crystal	symmetry	case	functional	remark	result
intermetallic ZrTiCu	-	thin film exposing the (110) face, ~9 Å thick, outermost Cu replaced by Au	v2-sregTM	-	magnetic moment per atom 0.30 μB/atom
Sr2Zn3Al4Si (strontium zinc aluminum silicide)	#115	neutral hydrogen interstitial defect (H(i)), 30-atom cell, chemical potentials of the pure elements	PBEsol	-	energy of formation 0.18 eV
MgCrFe2B4 (magnesium chromium iron boride)	#47	nitrogen on the boron site (N(B)) (3-fold site), substitution level 1/16	r2SCAN	doubtful: the cells may be in different spin or electronic states, so their differences needn't come from the stated change	substitutional energy 3.38 eV
intermetallic CaCo4In6	#121	(001) facet, 14.3 Å slab	PBEsol	-	magnetic moment per atom 0.26 μB/atom